## monoclinic AlB3P4 (Cm)
PET-OMAD-S (machine-learned potential) results
longitudinal speed of sound in a polycrystal: 9.380 km/s
transverse speed of sound in a polycrystal: 5.598 km/s
elastic Debye temperature: 772.5 K